First-principles data

The Si_Hf–Sn_Hf pair in monoclinic HfO2 (charge +1, spin 1/2, about C1 symmetry) was studied in PBEsol on HSE06 geometries, where its net spin magnetization summed over all Hf sites equals -0.01 electrons, its net spin magnetization summed over all O sites equals 1.01 electrons, its net spin magnetization summed over all Si sites equals 0.00 electrons and its net spin magnetization summed over all Sn sites equals 0.00 electrons.